DFT results

r2SCAN run on Ni5AlSiTe2 in No. 107 finished: K0 = 114 GPa
r2SCAN run on Rh2NbGa in No. 139 finished: K0 = 231 GPa
r2SCAN run on RhPtSb2 in No. 58 finished: K0 = 147 GPa
r2SCAN run on Cu2Mg10Zn13Te24 in No. 6 finished: K0 = 45 GPa
r²SCAN+rVV10 run on SrIn2As2 in P63/mmc finished: K0 = 53 GPa
r2SCAN run on Zn3Ti2O7 in No. 36 finished: K0 = 171 GPa
r²SCAN+U run on LiNi12IrO14 in R-3 finished: K0 = 204 GPa
r²SCAN+rVV10 run on TlHo2(AsO4)3 in No. 70 finished: K0 = 145 GPa
r2SCAN run on Na6Sn2(BO3)4(SO4) in No. 203 finished: K0 = 70 GPa
r2SCAN run on HfGe in No. 11 finished: K0 = 136 GPa
r²SCAN+rVV10 run on HfSn3O8 in No. 3 finished: K0 = 200 GPa
r2SCAN run on Ca3YSc8O16 in No. 6 finished: K0 = 162 GPa
r²SCAN+U+rVV10 run on β-V2O5 in P21/m finished: K0 = 88 GPa; vs experiment: V2O5 (Pmmn): bulk modulus 50 GPa
r²SCAN+rVV10 run on BiSb3S6 in No. 26 finished: K0 = 32 GPa
r2SCAN run on Pd2B in Pa-3 finished: K0 = 211 GPa
r²SCAN+rVV10 run on ScGeTe in No. 129 finished: K0 = 71 GPa